Computed values

Fe2Ni3 in Immm | EAM (force field) | average volume per atom 11.2 Å3/atom
tetragonal Ga$_3$AsSb$_2$ in #119 | PBE+D3(BJ) (remark: doubtful: the gap is so narrow that the bands may be crossed or inverted) | computed lowest direct band-gap energy E$_{dir}$ 0.122 eV